| Compound | Space group | Case | Functional | Remark | Result |
|---|---|---|---|---|---|
| Ge4Ni7Pd | Pm | Cu_Ni (site 2 of 7), site fraction 1/14 | GGA-PBEsol | - | electronic DOS in a window of about ±0.4 eV centered on the Fermi energy 0.462 states/eV per atom |
| MgSe3Y2 | - | thin (001)-oriented layer, approximately 9 Å thick, indexed in the ordered unit cell, with Lu on the outermost Y sites | GGA-PBEsol | - | electronic DOS in a window of about ±0.2 eV centered on the Fermi energy 0.581 states/eV per atom |
| MgPd14Sb | P4/mmm | Pt_Pd (site 1 of 5), site fraction 1/28 | OFR2 | doubtful: it includes the strain energy of another functional's geometry | energy of substitution -0.1 eV |
| MgNi3 | P-4m2 | - | GGA-PBEsol | - | compression modulus 155 GPa |
| Bi3Pt4SbSe4 | Cm | - | DFT-LDA | doubtful: it includes the strain energy of another functional's geometry | formation enthalpy -0.3 eV atom⁻¹ |
| AgCsSe4 | P2_12_12_1 | neutral V_Se (next to 1 Ag and 1 Se), 24-atom cell, chemical potentials of the pure elements | r²SCAN | - | ΔEf 0.6 eV |
| Nb3Ru | Pm-3n | Ta substituting for Nb, 1 in 24 | r²SCAN | - | unit cell dimension a 5.142 Å; mean dopant-site bond length (CN = 14) 2.984 Å; relative variation of the volume per atom -0.017 % |
| FePt2Zn | P4/mmm | - | PBEsol+DMFT | - | largest long-lived d-shell local moment in the paramagnetic state 2.698 μB; largest instantaneous d-shell moment m_inst 2.883 μB |
| Al2Au4CuMg | R-3m | - | GGA-PBEsol | - | electronic DOS in a window of about ±0.2 eV centered on the Fermi energy 0.267 states/eV per atom |
| C3Ge5Si5Sn3 | Pm | P_Ge (site 1 of 5), site fraction 1/10 | HISS | - | electronic DOS in a window of about ±0.4 eV centered on the Fermi energy 0.111 states/eV per atom |
| ZrCl | P-3m1 | sheet, 2 layers | mTASK | - | electronic DOS in a window of about ±0.2 eV centered on the Fermi energy 0.506 states/eV per atom |
| Mg2InSbN4 | Pmn21 | - | MS-PBEl | - | calculated largest Eg near the Fermi energy 1.340 eV; calculated energy gap between occupied and unoccupied states 1.340 eV |
| Ru5Ta2W | Fmm2 | - | rev-vdW-DF2 | - | electronic DOS in a window of about ±0.4 eV centered on the Fermi energy 0.871 states/eV per atom |
| Bi2SSe2 (010) | Pnma | t_film = 4.1 Å | HSE | - | EA 4.1 eV |
| Ba2BiMg4Sn3 | P-4m2 | neutral Bi_Ba, simulation box of 30 atoms | rev-vdW-DF2 | doubtful | electronic DOS in a window of about ±0.4 eV centered on the Fermi energy 0.264 states/eV per atom |
| F6MgZn2 (10-10) | P-31m | t_film = 13.3 Å | HSEsol | - | calculated band-gap energy 6.6 eV |
| CrNNb (101) | P4/nmm | t_film = 8.3 Å | GGA-PBEsol | - | work function Φ 4.2 eV |
| Br6CsI3Rb2 | C2/m | - | DSH | - | calculated band-gap energy 3.9 eV |
| Be2SSe4Zn3 | I-4m2 | - | HSE | - | calculated smallest valence-to-conduction band gap at the same k-point 2.994 eV |
| AuCu3In | Imma | - | GAM | doubtful: it includes the strain energy of another functional's geometry | formation enthalpy 0.0 eV atom⁻¹ |
| Fe4HfMo | F-43m | Ti_Hf, site fraction 1/4 | TM | - | electronic DOS in a window of about ±0.4 eV centered on the Fermi energy 1.263 states/eV per atom; spin polarization P close to the Fermi level 11.01 %; total spin magnetic moment of the cell 29.24 μB; max. atomic spin moment ms 1.959 μB |
| CuIn3Pd4 | P4/mmm | Pt_Pd (8-fold site), site fraction 1/16 | DFT-LDA | doubtful: it includes the strain energy of another functional's geometry | energy of substitution 0.2 eV |
| Bi3S6Sb | - | thin (110)-oriented layer, slab thickness of about 8 Å, surface indexed in the ordered cell | HSE | - | EA 4.2 eV |
| Ir2LaSi2 | Fmmm | - | GGA-PBEsol | doubtful: it relaxed to a cell whose proportions differ from the given one's by over 8% | electronic DOS in a window of about ±0.4 eV centered on the Fermi energy 0.385 states/eV per atom |